First-principles data

Formula & System & Method & Remark & Result \\
\hline
α-cristobalite SiO$_2$(101) with mixed OSiMe3/OH termination (2.4 and 2.4 nm⁻², respectively) & etch step (*O)Si(CH3)3 + HF(g) → (*O)SiF(CH3)2 + CH4(g) (HF replacing CH3), in-plane supercell area: 1.63 nm2 & HSE06-D3(BJ)//r²SCAN+rVV10 & r2SCAN+rVV10 missed its lab check on barriers & barrier height measured from the adsorbed state 1.71 eV; energy of the TS referenced to the separated reactants 1.37 eV; barrier for the reverse step, starting from the adsorbed products 3.20 eV \\
amorphous InGaZnO4 of low density (4.75 g/cm³) & O atom (bonded to 2 Ga and 1 Zn; 2.99 Å from the defect) at an O vacancy (charge +2; the missing O was bonded to 3 In and 1 Ga; nearest metals In at 2.4 Å, In at 2.6 Å, Ga at 2.7 Å, In at 3.0 Å and Zn at 3.6 Å) & DFT (r2SCAN) & not checked against measurements; a learned potential made the glass; the structure isn't a minimum in HSE06; includes a lasting rearrangement of the glass; without the cell's charged background, about 0.2 eV higher per unit of positive charge; with the core hole its sign may differ & O 1s binding energy shift without final-state effects, relative to the O average in the defect-free film 0.21 eV; initial-state O 1s core-level shift (CLS) from the same atom's binding energy in the pristine structure 0.05 eV \\